Task: estimate the optB88-vdW//r²SCAN+rVV10 result for the reaction O-[C3H9Si]* + InMe3 → O-InMe2* + [C3H9Si]Me (InMe3 = trimethylindium) at a full inhibitor layer of (dimethylamino)trimethylsilane (bound by SiMe3(NMe2) + H* → SiC3H9* + C2H7N; 2.8 per nm²) on amorphous SiO<sub>2</sub> with 4.1 OH per 100 Å² of surface (A = 1.45 nm² per cell) (remark: not checked against measurements; one patch of a glass that a learned potential made; the slab has a lower form).
Answer: ΔE‡ relative to the separated reactants 1.47 eV, E<sub>a</sub> from the adsorbed state 2.20 eV, reaction energy from the separated reactants to the adsorbed products -0.40 eV and reaction energy between isolated reactants and isolated products -0.15 eV

Task: estimate the rev-vdW-DF2//r²SCAN+rVV10 result for the reaction N-H* + Hf(NMe2)4 → N-Hf(NMe2)3* + HNMe2 (Hf(NMe2)4 = tetrakis(dimethylamido)hafnium) at a full inhibitor layer of benzotriazole (bound by benzotriazole + NH2* → C6H4N3* + NH3; 3.4 per nm²) on amorphous Si<sub>3</sub>N<sub>4</sub> with surface densities of 4.3 NH<sub>2</sub> and 4.3 NH per nm² (A = 1.16 nm² per cell) (remark: not checked against measurements; from a constrained structure, not a true saddle; its edge-sharing tetrahedra may be unusually reactive; one patch of a glass that a learned potential made; the slab has a lower form).
Answer: ΔE‡ relative to the separated reactants 3.70 eV, E<sub>a</sub> from the adsorbed state 4.32 eV and ΔE<sub>TS</sub> = E<sub>TS</sub>(with inhibitor) − E<sub>TS</sub>(without inhibitor), best site on each surface 4.34 eV